- interstitial O in amorphous Ga-Zn-O with an Ga/Zn atomic ratio of 2/1, at a site where it rests at charge 0 as a peroxide ion, with O bonded to Ga at 1.89 Å, Ga at 2.00 Å, Zn at 2.45 Å, and O bonded to Zn at 1.97 Å, Ga at 2.07 Å: HSE (remark: a learned potential made the glass; not checked against measurements, and a related check on crystals missed; a single hole may be bound too weakly; one site in one model) transition level below conduction band (0/-1) 1.06 eV
- O vacancy in amorphous In–W–Zn–O with a cation ratio In:W:Zn of 3:1:2, mean value over the sites: HSE (remark: a learned potential made the glass; not checked against measurements; the RPA puts such levels lower in energy; single trapped electrons weren't searched, and may be lower in hybrids; some of its traps are shallow in r2SCAN, and may ionise in a larger cell; at some sites another trap is over 1 eV lower) transition level below conduction band (+2/0) 0.24 eV, transition level below conduction band (+2/0, after any downhill hop at each charge) 0.16 eV
- interstitial O in amorphous In-Ga-Zn oxide (In:Ga:Zn = 4:2:3), at a site where it rests at charge 0 as a peroxide ion, with O bonded to In at 2.12 Å, In at 2.20 Å, In at 2.55 Å, and O bonded to Zn at 1.94 Å, In at 2.18 Å, Ga at 2.23 Å: HSE (remark: a learned potential made the glass; not checked against measurements, and a related check on crystals missed; a single hole may be bound too weakly; one site in one model; includes a lasting rearrangement of the glass) transition level below conduction band (0/-1) 0.51 eV
- O interstitial in low-density amorphous InGaZnO$_{4}$ (5.53 g/cm³), mean value over the sites: HSE06 (relaxed in HSE06) (remark: a learned potential made the glass; not checked against measurements, and a related check on crystals missed) transition level below conduction band (0/-1) 1.00 eV
- O interstitial in 3:2:1 (In:Ga:Zn) amorphous In-Ga-Zn oxide, site where the defect resides as a peroxide in charge state 0, first O coordinated by In (2.28, 2.43, 2.49 Å), second O by In (2.14, 2.20, 2.43 Å): HSE (remark: a learned potential made the glass; not checked against measurements, and a related check on crystals missed; the RPA puts such levels lower in energy; one site in one model) transition level below conduction band (0/-2) 1.34 eV
- an O vacancy in amorphous In-Zn oxide (In:Zn = 1:2), 156-atom sample no. 5: r²SCAN (remark: a learned potential made the glass; not checked against measurements; the RPA puts such levels lower in energy; the neutral vacancy may ionise in a larger cell) transition level below conduction band (+2/0, between each charge's most stable site) -0.52 eV
- interstitial H in amorphous In-Sn-O with an In/Sn atomic ratio of 1/1, mean value over the sites: r²SCAN (remark: a learned potential made the glass; not checked against measurements; the RPA puts such levels lower in energy; some of its traps are shallow in r2SCAN, and may ionise in a larger cell) transition level below conduction band (+1/-1) -1.10 eV, transition level below conduction band (+1/-1, after any downhill hop at each charge) -1.12 eV
- interstitial O in amorphous In-Ga oxide (In:Ga = 1:5), at a site where it rests at charge 0 as a peroxide ion, with O bonded to Ga at 1.97 Å, Ga at 2.01 Å, and O bonded to Ga at 1.92 Å, Ga at 2.02 Å: HSE06 (relaxed in HSE06) (remark: a learned potential made the glass; not checked against measurements, and a related check on crystals missed; one site in one model; a lower form of another sort isn't counted) transition level below conduction band (0/-1) 0.71 eV
- substitutional F on the O site in amorphous Ga-Zn-O (Ga:Zn = 5:1), in place of an O atom that had two Ga neighbors at 1.84 and 1.86 Å and one Zn neighbor at 2.03 Å: HSE (remark: a learned potential made the glass; not checked against measurements; one site in one model; one of its charges may have a lower form; the ion has left its site, so it's more like an interstitial near a neutral vacancy; it settled at another place or with other bonds) transition level below conduction band (+1/-1) 0.06 eV
- 3R-MoS2 [R3m], interstitial Ti: DD-RSH-CAM (remark: a lower state may be missing; a less sure level; may be too deep; less sure for a partly filled d or f shell; a charge may not be stable; this method missed its lab check) transition level below conduction band (+2/+1) 0.36 eV, transition level below conduction band (+1/0) 0.18 eV
- interstitial H in amorphous In-Sn-O with an In/Sn atomic ratio of 5/1, mean value over the sites: HISS (remark: a learned potential made the glass; not checked against measurements) transition level below conduction band (+1/-1, counting only the hydride at -1) -1.09 eV
- N on O's site in amorphous In-Zn oxide (In:Zn = 1:5), at an O site originally bonded to Zn at 2.08 Å, Zn at 2.08 Å, In at 2.20 Å, In at 2.31 Å: HSE06 (relaxed in HSE06) (remark: a learned potential made the glass; not checked against measurements, and a related check on crystals missed; the RPA puts such levels lower in energy; one site in one model; includes a lasting rearrangement of the glass) transition level below conduction band (+1/-1) 0.63 eV